DFT results

PET-OMat-S (machine-learned potential) gives Nb2TiSiC4 (P3m1, trigonal) a compression modulus of 174 GPa.
hybrid DFT (HSE06) predicts that RhPdAg4 (Pmmm, orthorhombic) has a compression modulus of 115 GPa.
hybrid DFT (HSE06) gives Sc8In2AlGa (Imm2, orthorhombic) a compression modulus of 74 GPa.
DFT-PBEsol gives K2AsF5 (I4mm, tetragonal) a compression modulus of 20 GPa.
DFT-PBEsol gives Sr3AgPd2Zn3Ga3 (Cm, monoclinic) (remark: doubtful: it relaxed to a cell whose proportions differ from the given one's by over 8%) a compression modulus of 55 GPa.
PET-OMat-S (machine-learned potential) predicts that Nb2Ni3Pt (C2, monoclinic) has a compression modulus of 203 GPa.
DFT-PBEsol predicts that Cs2CdSeS (Ima2, orthorhombic) has a compression modulus of 20 GPa.
DFT-PBEsol gives Ni2In (Fd-3m, cubic) a compression modulus of 158 GPa.
PET-OMat-S (machine-learned potential) predicts that TiNbMoGe (P4mm, tetragonal) has a compression modulus of 163 GPa.
DFT-PBEsol predicts that KTl2InBr4 (P2/m) has a compression modulus of 19 GPa.
DFT-PBEsol gives Ta2Nb2Pt (Cm, monoclinic) a compression modulus of 219 GPa.
PET-MAD-S 1.6 (machine-learned potential) predicts that Ga3AlBP5 (Imm2) has a compression modulus of 92 GPa.